At the vdW-DF-C09 level, Ti2TaIr (P4/mmm, #123) (remark: doubtful: it includes the strain energy of another functional's geometry) shows a structural energy difference relative to the Ama2 form of 60.49 meV per atom.
According to PBEsol+SOC, CrBrI2 (Cmcm, #63) (remark: not the ground state; doubtful: it includes the strain energy of another functional's geometry) has a structural energy difference relative to the Ama2 form of -3.29 meV per atom.